Simulation summary

GGA-PBEsol run on wurtzite-derived Zn2SbN3 finished: incompressibility = 146 GPa
GGA-PBEsol run on Ti2MoMn3 [P4/mmm] finished: incompressibility = 224 GPa